Task: estimate the rev-vdW-DF2//r2SCAN+rVV10 result for the reaction RuCp2 → Ru(C5H5)* + C5H5* (RuCp2 = bis(cyclopentadienyl)ruthenium) on disordered RuO2 layer on Ru(0001), with 3.8 OH per nm² (a model of ruthenium's native oxide) (1.57 nm² cell) (remark: r2SCAN+rVV10 missed its lab check on barriers; a lower path may exist; a structure isn't fully relaxed; its electronic state is in doubt; one patch of a glass that a learned potential made; the saddle may be that of another motion).
Answer: activation energy Ea referenced to the adsorbed state 1.65 eV and transition-state level, with the zero of energy at the separated reactants 0.75 eV

Task: estimate the r2SCAN+rVV10 result for the reaction SiH3(NSi2H6) → SiH2(NSi2H6)* + H* at a full inhibitor layer of butanethiol (bound by BuSH → C4H9S* + ½ H2; 6.1 per nm²), less one molecule per cell, on clean Cu(111) (surface cell area 1.48 nm²) (remark: not checked against measurements).
Answer: adsorbed-product state energy with respect to the isolated reactants -0.10 eV

Task: estimate the rev-vdW-DF2//r2SCAN+rVV10 result for the reaction O-H* + MoCp2H2 → O-MoH(C5H5)2* + H2 (MoCp2H2 = bis(cyclopentadienyl)dihydridomolybdenum) on amorphous Ta2O5 with 4.7 OH per nm² (1.27 nm² cell) (remark: r2SCAN+rVV10 missed its lab check on barriers; a lower path may exist; a structure isn't fully relaxed; one patch of a glass that a learned potential made; the slab has a lower form).
Answer: activation energy Ea referenced to the adsorbed state 1.30 eV and transition-state level, with the zero of energy at the separated reactants 0.18 eV

Q: What does transition-state theory on optB88-vdW//r2SCAN+rVV10 give for H2 adsorbed on Cu2O(100) with 5.6 bridging OH per nm² (a model of copper's native oxide), carrying the product of O-H* + MoF6 → O-MoF5* + HF (1.43 nm² cell, gas at 10 Pa) (remark: not checked against measurements; the precursor's own reaction is doubtful)?
A: The log10 of the equilibrium fractional coverage by the intact molecule at 250 °C, ignoring reactions is -7.5.

Q: What does transition-state theory on r2SCAN+rVV10 give for tetrakis(ethylmethylamido)hafnium adsorbed on a full inhibitor layer of aniline (bound by aniline → C6H6N* + ½ H2; 2.7 per nm²) on bare W(110) (1.48 nm² cell, gas at 10 Pa) (remark: not checked against measurements; with estimated vibrations)?
A: The log10 of the equilibrium fractional coverage by the intact molecule at 250 °C, ignoring reactions is -7.5.

Q: What does transition-state theory on rev-vdW-DF2//r2SCAN+rVV10 give for bis(ethylcyclopentadienyl)ruthenium adsorbed on a full inhibitor layer of (tert-butyl)(dimethylamino)dimethylsilane (bound by SiMe2(tBu)(NMe2) → SiC8H20N* + ½ H2; 1.9 per nm²), less one molecule per cell, on clean Ru(0001) (surface cell area 1.57 nm²) (remark: not checked against measurements; the inhibitors move aside, over an unknown barrier; with estimated vibrations)?
A: The Arrhenius activation energy for molecular desorption (250 °C) is 1.66 eV, the log10 of the first-order rate constant for molecular desorption in s⁻¹ at 150 °C is -1.3, the log10 of the first-order rate constant for molecular desorption in s⁻¹ at 250 °C is 2.5 and the log10 of the first-order rate constant for molecular desorption in s⁻¹ at 350 °C is 5.1.

Task: estimate the r2SCAN+rVV10 result for tetrakis(tert-butoxo)hafnium adsorbed on a full inhibitor layer of ethanol (bound by EtOH + OH* → C2H5O* + H2O; 5.9 per nm²), less one molecule per cell, on a-HfO₂ (6.7 OH/nm²) (surface cell area 1.19 nm²) (remark: crowded by its periodic images; one patch of a glass that a learned potential made).
Answer: shortest H–Hf distance between the molecule and the surface (H in the molecule, Hf in the surface) 3.40 Å and height of the precursor Hf atom above the topmost heavy atom of the undisturbed layer 1.3 Å

Q: What does optB88-vdW//r2SCAN+rVV10 give for the reaction MoO2Cl2 → MoO2Cl* + Cl* at a full inhibitor layer of aniline (bound by aniline → C6H6N* + ½ H2; 3.9 per nm²), less one molecule per cell, on bare cubic TaN(100), distorted (surface cell area 1.54 nm²) (remark: not checked against measurements; from a constrained structure, not a true saddle; its electronic state is in doubt; the ideal slab's distortion is peculiar to this cell)?
A: The transition-state level, with the zero of energy at the separated reactants is -4.76 eV, the activation energy Ea referenced to the adsorbed state is 0.66 eV and the ΔETS = ETS(with inhibitor) − ETS(without inhibitor), best site on each surface is 0.31 eV.

Task: estimate the r2SCAN+rVV10 result for tricarbonyl(trimethylenemethane)ruthenium adsorbed on β-Si₃N₄(0001) surface with 6.0 Cl atoms and 6.0 NH groups per nm² (surface cell area 1.50 nm²).
Answer: shortest H–Cl distance between the molecule and the surface (H in the molecule, Cl in the surface) 2.88 Å and Bader charge of the adsorbate -0.01 e

Q: What does HSE06-D3(BJ)//r2SCAN+rVV10 give for MoCl5 adsorbed on a full inhibitor layer of benzoic acid (bound by PhCOOH + OH* → C7H5O2* + H2O; 3.4 per nm²), less one molecule per cell, on amorphous SiO2 with 4.1 OH per nm² (1.45 nm² cell) (remark: not checked against measurements; one patch of a glass that a learned potential made; the slab has a lower form)?
A: The adsorption energy of the intact molecule, negative when bound is -1.42 eV.

Task: estimate the transition-state theory on rev-vdW-DF2//r2SCAN+rVV10 result for the reaction AlH3(NMe3) → AlH3* + NMe3* (AlH3(NMe3) = trihydrido(trimethylamine)aluminium) on bare (100) face of TiN (1.16 nm² surface unit cell, gas-phase pressure of 10 Pa) (remark: this method missed its lab check on sticking probabilities; a lower path may exist; its electronic state is in doubt; the product can fall back, so it assumes a further step that takes 1 s; the saddle may be that of another motion).
Answer: base-10 logarithm of the per-site net rate in s⁻¹ at 150 °C, assuming no competing reactions 2.2, base-10 logarithm of the per-site net rate in s⁻¹ at 250 °C, assuming no competing reactions 1.7, base-10 logarithm of the per-site net rate in s⁻¹ at 350 °C, assuming no competing reactions 1.2 and base-10 logarithm of the per-site net rate in s⁻¹ at 450 °C, assuming no competing reactions -0.3

Q: What does r2SCAN+rVV10 give for the reaction MoO2Cl2 → MoO2Cl* + Cl* at a full inhibitor layer of pinacolborane (bound by HBpin → BC6H12O2* + ½ H2; 2.6 per nm²) on clean Mo(110) (surface cell area 1.54 nm²) (remark: not checked against measurements; other bonds change too)?
A: The adsorbed-product state energy with respect to the isolated reactants is -3.57 eV.

Task: estimate the optB88-vdW//r2SCAN+rVV10 result for the reaction Ru(dmbd)(CO)2* + H2 → RuH(CO)2(dmbd·H)* on wurtzite CoO(0001) with 5.7 bridging OH per nm² (a model of cobalt's native oxide), carrying the product of Ru(dmbd)(CO)3 → Ru(dmbd)(CO)2* + CO (surface cell area 1.40 nm²) (remark: not checked against measurements; this method nearly closes the oxide's gap).
Answer: activation energy Ea referenced to the adsorbed state 1.53 eV, transition-state level, with the zero of energy at the separated reactants 1.43 eV and ΔE_rxn (separated reactants → adsorbed products, surface annealed) -0.38 eV

Task: estimate the RPBE//r2SCAN+rVV10 result for (cyclopentadienyl)tris(dimethylamido)hafnium adsorbed on clean Ir(111) (surface cell area 1.02 nm²) (remark: not checked against measurements; crowded by its periodic images; the adsorbed molecule has a nearly broken bond).
Answer: adsorption energy of the intact molecule, negative when bound 0.32 eV

Task: estimate the rev-vdW-DF2//r2SCAN+rVV10 result for the reaction O-H* + Mo(cht)(CO)3 → O-Mo(CO)3(cht·H)* (Mo(cht)(CO)3 = tricarbonyl(cycloheptatriene)molybdenum) on m-ZrO₂(1̄11) hydroxylated with 4.5 bridging OH nm⁻² (surface cell area 1.33 nm²) (remark: r2SCAN+rVV10 missed its lab check on barriers; a lower, reacted state exists; includes a rearrangement of the surface).
Answer: activation energy Ea referenced to the adsorbed state 0.67 eV

Q: What does r2SCAN+rVV10 give for a full inhibitor layer of butanethiol (bound by BuSH → C4H9S* + H*, opening a bond of the surface) on Si₀.₅Ge₀.₅(100) surface in which each Si–Ge dimer has OH on Si and H on Ge, with the OH alternating between the two sides of the row (1.6 molecules per nm² in a 1.22 nm² surface cell) (remark: this method missed its lab check on layers' densities and losses; one more molecule would fit; this layer may not form)?
A: The mean per-molecule reaction energy (ΔE) is -0.96 eV.